At the PBEsol on r2SCAN geometries level, an O vacancy (3.8 Å into the amorphous SiO2 from the electrode's outer plane; nearest its centre are Si at 1.3 Å, Si at 1.4 Å and O at 2.3 Å) in a stack of TiN(001)/a-SiO2/TiN(001) stack with 1.7 extra O atoms per nm² (remark: atoms' shifts narrowly missed their lab check; one small model of the interface) shows a Si 2p ΔBE due to the defect (initial state, single atom, r = 3.3 Å from the defect centre) of 0.10 eV, an O 1s ΔBE due to the defect (initial state, single atom, r = 3.4 Å from the defect centre) of -0.03 eV, an O 1s ΔBE due to the defect (initial state, single atom, r = 3.5 Å from the defect centre) of 0.09 eV, an initial-state Si 2p core-level shift (CLS) in binding energy due to the defect for a single atom at 3.5 Å from its centre (lower in value of 2 inequivalent sites there) of -0.04 eV, an initial-state Si 2p BE shift due to the defect for the atom with the higher of 2 distinct values 3.5 Å from its center of 0.06 eV and a N 1s ΔBE due to the defect (initial state, single atom, r = 3.9 Å from the defect centre) of -0.01 eV.
At the RPBE level, a 3-atom Bi cluster on Ru(0001) (lowest form found, unreacted with the surface) (remark: the same calculation in r2SCAN+rVV10 missed its lab check) shows an average adatom–adatom binding energy per atom of the cluster, isolated-adatom reference (positive = attractive) of 0.04 eV, an energy cost of splitting off one atom as an isolated adatom of 0.06 eV and an E_bind per atom, free-atom reference (positive = stable) of 3.64 eV.
At the detailed balance with unit sticking on optB88-vdW//rev-vdW-DF2 level, SiFI3(ads) on TiSi2(021) (C49 structure, Si termination, a < c < b) (remark: the same calculation in rev-vdW-DF2 missed its lab check on binding energies; some starts fell apart, so it may be short-lived) shows a log10 of the desorption rate constant in s⁻¹ at 200 °C of 10.5, a log10 of the desorption rate constant in s⁻¹ at 300 °C of 11.6 and a log10 of the desorption rate constant in s⁻¹ at 400 °C of 12.4.
At the harmonic transition-state theory on rev-vdW-DF2 level, the reaction Ni(acac)2* → Ni(CH3C(O)CC(CH3)O)(acac)* + H* on Al/Ni-terminated NiAl(110) precovered with 21.9 Ni per nm² (1.64 nm² cell, acac: acetylacetonate) (remark: this method missed its lab check on clean surfaces' barriers; the program warned about an electronic state; the surface itself rearranges; may be too fast, as any rise to the separated fragments isn't counted) shows a log10 k_fwd (s⁻¹) at 200 °C of 0.6, a log10 k_fwd (s⁻¹) at 300 °C of 2.7 and a log10 k_fwd (s⁻¹) at 400 °C of 4.2.
According to r²SCAN, an O atom (bonded to 3 In; 2.90 Å from the defect) at interstitial H (charge +1; as a hydroxyl; nearest metals In at 2.4 Å, In at 2.6 Å, Ga at 2.9 Å, In at 3.0 Å and Ga at 3.1 Å) in amorphous InGaZnO4 (remark: not checked against measurements; a learned potential made the glass; without the cell's charged background, about 0.2 eV higher per unit of positive charge; with the core hole its sign may differ) has an O 1s binding energy shift without final-state effects, relative to the O average in the defect-free film of -0.63 eV and a change in the atom's initial-state O 1s binding energy on introducing the defect of 0.09 eV.
At the r²SCAN level, a Ga atom (bonded to 4 O; 3.16 Å from the defect) at an O vacancy (charge +2; the missing O was bonded to 2 Ga and 1 Zn; nearest metals Ga at 1.9 Å, Ga at 2.0 Å, Zn at 2.2 Å, Zn at 3.1 Å and Ga at 3.2 Å) in amorphous Ga-Zn oxide (Ga:Zn = 1:1) (remark: such values missed their lab check; a learned potential made the glass) shows a ⁷¹Ga quadrupole coupling C_Q (eQV_zz/h) of -14.0 MHz and a ηQ of 0.67.
At the r2SCAN-D4//PBE0-D3(BJ) level, the gas-phase reaction GaCl2(NHiPr) → GaHCl2 + HN=CMe2 (remark: not checked against measurements) shows a ΔH(298 K) of reaction of 114.3 kJ mol⁻¹.
At the PBEsol on rescaled r2SCAN geometries level, an added oxygen atom in amorphous W4N (in one cell, at the highest saddle of the easiest endless path, with nearby atoms W 2.00, W 2.00, W 2.10, W 2.11 Å away, without zero-point energy) (remark: not checked against measurements; the glass itself settled at a site, which makes this unsure; a most stable site has a host atom moved to another place, and a lower one may have been missed; for H in metallic glasses such barriers are mostly above the measured ones; a learned potential made the glass) shows an activation energy for diffusion Qd of 2.18 eV.
According to r2SCAN+rVV10, a single W adatom on W(110) with 25% of the surface-layer atoms replaced by Ge (remark: not checked against measurements; the added element's arrangement is assumed) has an Ed (hopping, easiest direction) of 1.085 eV and an activation energy for adatom exchange with a surface atom of 0.220 eV.
According to HSE06 on r2SCAN geometries, an In atom (bonded to 7 O; to 6 O without the defect; 3.21 Å from the defect) at interstitial H (charge +1; as a hydroxyl; nearest metals Ga at 2.4 Å, In at 2.7 Å, Ga at 3.0 Å, Ga at 3.0 Å and In at 3.1 Å) in indium gallium oxide (amorphous, 1 In per 1 Ga) (remark: such values missed their lab check, which had only other elements; a learned potential made the glass) has a quadrupole coupling constant C_Q of ¹¹⁵In of -191 MHz.
At the CCSD(T)//ωB97X-D3(BJ) level, the gas-phase EI fragmentation pathway BH3(OH2) + e⁻ → [BH3]⁺ + H2O + 2e⁻ (remark: not checked against measurements) shows an Eth (thermochemical, 0 K) of 12.42 eV.
According to r²SCAN, an In atom (bonded to 5 O at 2.12 to 2.19 Å) in non-crystalline In–Ga–Zn oxide with [In]:[Ga]:[Zn] = 5:1:3 (defect-free, quenched sample 1) (remark: such values missed their lab check, which had only other elements; a learned potential made the glass) has a quadrupole coupling constant C_Q of ¹¹⁵In of -186 MHz and a ηQ of 0.83.
According to DLPNO-CCSD(T)/CBS//B3LYP-D4 plus ωB97M-V/SMD solvation, the cleavage of the Si-N bond in SiF3-NHSiH3 (Si3N4 cluster model) by aqueous F⁻ in the presence of NH4⁺ (3 further explicit waters, etchant at 1 mol/L, its parts already together, associative path) (remark: this method missed its lab check; ωB97M-V's Si-N barriers are far below those from measured etch rates) has a Gibbs energy of activation at 25 °C taken as the largest increase from the reactants or any preceding minimum of 43.3 kJ mol⁻¹ and a per-bond log10 TST rate (rate in s⁻¹) for 1 M preassociated etchant at T = 25 °C of 5.2.
According to detailed balance with unit sticking on rev-vdW-DF2, HCOOH adsorbed on Cu(111) (remark: this method missed its lab check on binding energies) has a log10 of the desorption rate constant in s⁻¹ at 200 °C of 11.9, a log10 of the desorption rate constant in s⁻¹ at 300 °C of 12.5 and a log10 of the desorption rate constant in s⁻¹ at 400 °C of 12.9.
According to r²SCAN, Fe migration by the vacancy mechanism in RuAl in Pm-3m (on Al's site, paired with a vacancy of Al) has a q_Bader(Fe) at the transition state of 0.63 e, a transition-state iron magnetic moment of 3.28 Bohr magnetons, a relaxation volume at the saddle point of 1.5 Å3 and a nearest iron-ruthenium distance at the transition state of 2.33 Å.
At the LDA level, perovskite BaTiO3:Zr (5 Zr_Ti per 8 f.u.) (one quasi-random cell, stress-free, space group Pm, pseudocubic axes a ≤ b ≤ c) (remark: not checked against measurements; functionals give different space groups; the cell is polar, so this may be a frozen ferroelectric's response; includes local shifts around the defects) shows a P_ionic from formal oxidation states of 9.7 μC/cm².